Computed values

With r2SCAN, of the electrons alone, at long wavelengths, we obtain for tetragonal Li₂CdTiO₄ (space group I4̄2m, No. 121) a refractive index of 1.904 and a birefringence of 0.121.
With r2SCAN+D4, we obtain for monoclinic AlWO₄ (space group C2/m, No. 12) a net moment of 0.00 μB per atom.
With anisotropic Eliashberg theory in PBEsol, we obtain for orthorhombic CaZn (space group Cmcm, No. 63) a superconducting temperature by anisotropic Eliashberg theory of 0.2 K.
Calculations on Li2MgGeO4 (space group C2/m) with DFT-r2SCAN yield a net moment of 0.00 μB per atom.